Computed values

L10 MnAl; PBEsol; electronic DOS in a window of about ±0.4 eV centered on the Fermi energy: 0.594 states/eV per atom; degree of spin polarisation around E_F: -40.07 %; maximum atom-resolved spin moment: 2.295 Bohr magnetons [experimental value: MnAl (τ, P4/mmm): ordered moment 1.94 μB (for Mn)]
VMoN2 (P-6m2), Ta_V, 1/9 substitution; BEEF-vdW; electronic DOS in a window of about ±0.4 eV centered on the Fermi energy: 0.472 states/eV per atom
Sc4BiTeS2 (Pmmm); vdW-DF-cx; electronic DOS in a window of about ±0.4 eV centered on the Fermi energy: 0.635 states/eV per atom
NbWS3Te (Pmm2), Al_W (10-fold site), 1/4 substitution; r2SCAN+SOC; electronic DOS in a window of about ±0.4 eV centered on the Fermi energy: 0.378 states/eV per atom